Calculated properties

When the (103) face of tetragonal ScRuSn (I4/mmm) (outermost layer a half layer of Ru, subsurface Sc) is calculated with DFT-r2SCAN, the outer atoms move out from slab middle (Ru) is -0.37 Å.

When the (010) surface of Y4Mo4O11 (Pbam) (ending in Y over Y and 4 O) is calculated with r2SCAN+U, the outer atoms move out from slab middle (Y) is -0.26 Å.

We ran DFT-r2SCAN on the (10-14) face of rhombohedral scandium sulphate (Sc2(SO4)3) (R-3c) (outermost layer ScO2, subsurface O) and found that its outer atoms move out from slab middle (O) is 0.15 Å and its outer atoms move out from slab middle (Sc) is -0.39 Å.

When the (101) surface of InGaAs2 (I-42d) (ending in half a plane of As over In) is calculated with r2SCAN+rVV10, the outer atoms move out from slab middle (As) is -0.28 Å.

We ran DFT-r2SCAN on the (111) face of orthorhombic LiBa2Cu3O6 (Fmmm) (outermost layer a half layer of Cu, subsurface O) and found that its outer atoms move out from slab middle (Cu) is -0.99 Å.

We ran DFT-r2SCAN on the (101) face of orthorhombic YbPdAl (Pnma) (outermost layer YbPd, subsurface Yb) and found that its outer atoms move out from slab middle (Yb) is 0.01 Å and its outer atoms move out from slab middle (Pd) is -0.20 Å.

We ran DFT-r2SCAN on the (110) face of cubic Ta6SnSb (Pm-3) (outermost layer a half layer of SnSb, subsurface 2 Ta) and found that its outer atoms move out from slab middle (Sn) is -0.06 Å and its outer atoms move out from slab middle (Sb) is -0.10 Å.

When the (021) face of orthorhombic Ti5B6 (Cmmm) (outermost layer a half layer of Ti, subsurface Ti, Ti and B) is calculated with DFT-r2SCAN, the outer atoms move out from slab middle (Ti) is -0.18 Å.